Calculated properties

* InGa$_{2}$As$_{3}$ [C222$_{1}$, #20]: r²SCAN formation enthalpy -0.42 eV/atom
* Ca$_{3}$Pd$_{2}$ [R-3, #148], $\mathrm{Hf_{Ca}}$ center (14-fold site), substituted fraction x = 1/18: HSE06 D(E) averaged from about 0.4 eV below to about 0.4 eV above E$_{F}$ 0.377 states/eV per atom
* SnPtO4 [I41md], (110) surface, 9.3 Å film: HISS+SOC (remark: doubtful: it includes the strain energy of another functional's geometry) surface energy γ 1.91 J m⁻²
* YRh$_{2}$Ga$_{2}$(100) surface [P4/nmm, #129], film thickness 8.4 Å: BEEF-vdW computed E$_{g}$ 0.00 eV